Computed values

[MACE-MPA-0 (machine-learned potential)] trigonal AIS (#156): E_f = -0.35 eV atom⁻¹
[LAK] YLuNb2O8 (I-4) (remark: doubtful: it includes the strain energy of another functional's geometry): E_f = -3.56 eV atom⁻¹